Simulation summary

Formula	Symmetry	System	Theory	Remark	Result
(1 1 0)-oriented Mg₂TiZr₂ surface	I4/mmm	4.3 Å film	DFT-PBEsol	-	surface energy 1.4 J/m2
CrRh₂	-	thin film exposing the (010) face, about 14 Å thick ({10-10} on the underlying hexagonal axes), with Ni for the outermost Rh	DFT-PBEsol	doubtful	largest spin moment on one atom 0.237 μB
C11b AlCr₂	I4/mmm	zirconium at the chromium position, 1 in 18	DFT-PBEsol	-	substitution energy 1.5 eV
(0 1 0)-oriented Mg₂ScSn₃ surface	Cmmm	21.4 Å film	r2SCAN+D3(BJ)-ATM	-	work function 3.8 eV